{"formula": "tetragonal Nb₄N₃", "sg": "I4/mmm", "case": "vacancy-assisted Ga migration, on the Nb sublattice, in a pair with one Nb vacancy", "xc": "PBEsol on r²SCAN geometries", "remark": "not checked against measurements; activation energies built on it missed their lab check", "migration barrier (within the (001) plane) [eV]": 3.62, "upper bound on the migration barrier (in all three dimensions) [eV]": 4.06, "top of the highest hop in which the guest moves (above the lowest guest-vacancy pair) [eV]": 1.58}
{"formula": "tetragonal Al₃Ru₂", "sg": "I4/mmm", "case": "vacancy-assisted Be migration, on the Al sublattice, in a pair with one Al vacancy", "xc": "r2SCAN meta-GGA", "remark": "not checked against measurements; activation energies built on it missed their lab check", "migration barrier (within the (001) plane) [eV]": 0.92, "upper bound on the migration barrier (in all three dimensions) [eV]": 3.60, "top of the highest hop in which the guest moves (above the lowest guest-vacancy pair) [eV]": 0.92}
{"formula": "diffusion of the interstitial H along the Σ7 (321)[-111] symmetric tilt grain boundary in CsCl-type NiAl", "xc": "DFT (PBEsol)", "remark": "not checked against measurements", "migration barrier (along [-111]) [eV]": 0.40, "migration barrier (along [1-45]) [eV]": 0.78, "migration barrier in the easiest direction minus the bulk's [eV]": -0.16, "migration barrier in the easiest direction minus the bulk's, plus the segregation energy [eV]": -0.67}
{"formula": "hexagonal dipalladium silicide", "sg": "P6̄2m", "case": "interstitial Be (Beᵢ) diffusion", "xc": "r2SCAN meta-GGA", "remark": "not checked against measurements", "migration barrier (in all three dimensions) [eV]": 1.67, "solution energy at the highest saddle (against bulk Be) [eV]": 1.55}
{"formula": "zinc-blende SiGe", "case": "interstitial W (Wᵢ) diffusion, an ordered alloy, path: the lowest for long-range travel, charge 0", "xc": "r2SCAN meta-GGA", "remark": "a change of spin could lower the barrier; a doubtful electronic state; not checked against measurements", "migration barrier [eV]": 2.27, "migration volume (positive if pressure raises the barrier) [Å³]": 16.0, "slope of the migration barrier with tensile biaxial strain in the (001) plane (minimum over orientations) [meV/%]": -124, "slope of the migration barrier with tensile biaxial strain in the (001) plane (maximum over orientations) [meV/%]": -84, "slope of the migration barrier with tensile strain under uniaxial stress along [110] (minimum over orientations) [meV/%]": -81, "slope of the migration barrier with tensile strain under uniaxial stress along [110] (maximum over orientations) [meV/%]": 0}
{"formula": "cubic hafnium(III) nitride", "sg": "Fm3̄m", "case": "vacancy-assisted Bi migration, on the N sublattice, in a pair with one N vacancy", "xc": "r2SCAN meta-GGA", "remark": "not checked against measurements; activation energies built on it missed their lab check", "migration barrier (in all three dimensions) [eV]": 3.16, "top of the highest hop in which the guest moves (above the lowest guest-vacancy pair) [eV]": 3.01}
{"formula": "orthorhombic rhodium monosilicide", "sg": "Pnma", "case": "interstitial In (Inᵢ) diffusion, short axis b, intermediate axis a, long axis c", "xc": "PBEsol on r²SCAN geometries", "remark": "not checked against measurements", "migration barrier (along [010]) [eV]": 2.13, "migration barrier (in all three dimensions) [eV]": 2.20, "solution energy at the highest saddle (against bulk In) [eV]": 5.99}
{"formula": "anatase titanium(IV) oxide", "sg": "I4₁/amd", "case": "interstitial La (Laᵢ) diffusion, path: the lowest for long-range travel within one plane, charge +3", "xc": "HSE06 hybrid DFT", "remark": "not checked against measurements", "migration barrier [eV]": 1.55}